First-principles data

(10-10) MgZn2-type Mg2Ba surface, 17.0 Å thick layer by N12 -> density of states within about 0.2 eV of the Fermi level 0.907 states/eV per atom
LaCO (C2/m, monoclinic) by HSE06 -> calculated widest gap near the Fermi level 4.488 eV, calculated gap between filled and empty levels 4.488 eV
Ta3TiC2Sn2 (P3m1, trigonal) by PBEsol -> density of states within about 0.2 eV of the Fermi level 0.490 states/eV per atom, shear modulus (Hill average) 74.73 GPa, Young's modulus (Hill average) 193.1 GPa, elastic constant C11 234.3 GPa, elastic constant C12 56.58 GPa, elastic constant C13 161.7 GPa
WHfSi (Pnma, orthorhombic), K_Hf defect, 1/8 substitution by HISS -> density of states within about 0.4 eV of the Fermi level 0.216 states/eV per atom
Cd3PbSSe3 (Pmm2, orthorhombic) by HSE06 -> volume 30.5 Å³/atom
HfTiGe (P-62m), (10-10) surface, 12.1 Å film by HSE06 (remark: doubtful: it includes the strain energy of another functional's geometry) -> surface energy 2.45 J/m2
Al3Zn5La2 (P-4m2, tetragonal), neutral V_Al defect (5-fold site), 30-atom cell, μi = μi(pure element) by HSE06 (remark: doubtful: it includes the strain energy of another functional's geometry) -> formation energy 1.36 eV
(100) SnAlS2 surface (I4/mcm, tetragonal), 3.9 Å thick layer by HSE06 (remark: doubtful) -> density of states within about 0.2 eV of the Fermi level 0.326 states/eV per atom
Ti2Co3Al3 (P4mm) by r2SCAN -> density of states within about 0.4 eV of the Fermi level 0.577 states/eV per atom
In4Rh2IrBa (R-3m, rhombohedral) by PBEsol -> density of states within about 0.2 eV of the Fermi level 0.522 states/eV per atom, shear modulus (Hill average) 41.76 GPa, Young's modulus (Hill average) 106.1 GPa, elastic constant C11 178.2 GPa, elastic constant C12 68.61 GPa, elastic constant C13 40.64 GPa
(110) Cu5Mo surface (P4/mmm, tetragonal), 5.4 Å thick layer by HSE12s -> calculated band gap 0.00 eV
Hg4SSe3 (Amm2, orthorhombic) by SCAN+rVV10 -> volume 28.0 Å³/atom
V4N2PAs (P-6m2, hexagonal), C_N defect, 1/8 substitution by HSEsol -> density of states within about 0.4 eV of the Fermi level 0.468 states/eV per atom
Ni3Ta (Pm-3n, cubic), Fe_Ni defect, 1/24 substitution by r2SCAN+rVV10 -> substitution energy 0.45 eV
(11-20) FeTaB4 surface (P6/mmm, hexagonal), 7.7 Å thick layer by HSE06 (remark: doubtful: the cells may be in different spin or electronic states, so their differences needn't come from the stated change) -> density of states within about 0.2 eV of the Fermi level 0.155 states/eV per atom
(110) AlNiRuMg surface (F-43m, cubic), 12.6 Å thick layer by optB86b-vdW (remark: doubtful) -> density of states within about 0.2 eV of the Fermi level 0.660 states/eV per atom
Sc5Se4S (I4/m, tetragonal) by r2SCAN -> density of states within about 0.2 eV of the Fermi level 0.412 states/eV per atom
AlZnCuNi (P4mm, tetragonal) by r2SCAN-L -> density of states within about 0.2 eV of the Fermi level 0.341 states/eV per atom, mean Fermi velocity 7.996 10⁵ m/s
TaAlC2 (P3m1, trigonal), Ga_Al defect, 1/9 substitution by r2SCAN -> lattice constant a 3.544 Å, lattice constant c 4.589 Å, mean distance from the doped site to its 5 nearest neighbours 2.193 Å, change in volume per atom 0.817 %
PdRh3Sr2Ge4 (P-4m2, tetragonal), neutral H_i defect, 30-atom cell, μi = μi(pure element) by r2SCAN -> formation energy 0.22 eV
Mn4SiGe3 (R3) by PBEsol -> density 7.965 g/cm³, mean distance to the nearest neighbour 2.327 Å, mean distance from Si to its 13 nearest neighbours 2.632 Å, mean distance from Ge to its 13 nearest neighbours 2.644 Å
La2Ag3CuSn4 (P-4m2), neutral Cu-on-Ag antisite (5-fold site), 30-atom cell, from the pure elements by PET-MAD-S 1.6 (machine-learned potential) -> formation energy -0.27 eV
MgCoF4 (Cmmm), O substituting for F (next to 1 Co and 2 Mg), under +1% of biaxial strain in the (001) plane ({001} on the underlying tetragonal axes), 6.25% O by HISS (remark: doubtful) -> calculated widest gap near the Fermi level 3.520 eV
Sn2NiCu5 (Pmm2, orthorhombic) by MACE-MPA-0 (machine-learned potential) -> bulk modulus 117 GPa
(110) AlNiGe surface (F-43m, cubic), 7.9 Å thick layer by MACE-MPA-0 (machine-learned potential) -> surface energy 1.24 J/m2
(010) CrIn2TeO8 surface (Cmmm, orthorhombic), 6.9 Å thick layer by PBEsol -> work function 6.24 eV
(100) In3Ag2 surface (P4/mbm, tetragonal), 11.2 Å thick layer by vdW-DF-cx (remark: doubtful: it includes the strain energy of another functional's geometry) -> surface energy 0.79 J/m2
(100) NiLaGe3 surface (I4mm, tetragonal), 6.6 Å thick layer by LDA -> density of states within about 0.2 eV of the Fermi level 0.541 states/eV per atom
(010) NiIrY2 surface (Amm2, orthorhombic), 11.6 Å thick layer by MACE-MPA-0 (machine-learned potential) -> surface energy 1.27 J/m2
Ba5Rh2Au (Fmmm) by HSE06 -> density of states within about 0.4 eV of the Fermi level 0.538 states/eV per atom
TaHfVO6 (P42nm, tetragonal) by HSE06 -> formation energy -3.13 eV/atom
Ga2Au2MgSr (P-3m1, trigonal) by r2SCAN -> formation energy -0.64 eV/atom